amorphous SiO2 surface with an OH density of 4.1 nm⁻², reaction Mo(CO)6 → Mo(CO)5* + CO at a full inhibitor layer of bis(dimethylamino)dimethylsilane (bound by SiMe2(NMe2)2 + H* → SiC4H12N* + C2H7N; 2.1 per nm²), less one molecule per cell,, surface cell area 1.45 nm² / optB88-vdW//r2SCAN+rVV10 (remark: not checked against measurements; one patch of a glass that a learned potential made; the reference layer relaxed to a lower form; the slab has a lower form) / E_TS − E(separated reactants) 0.59 eV / energy barrier with respect to the adsorbed state 1.40 eV / E_TS(inhibited) − E_TS(uninhibited), each at its best site 0.44 eV / reaction energy from the separated reactants to the adsorbed products 0.42 eV / reaction energy including product desorption, relative to the separated reactants 0.67 eV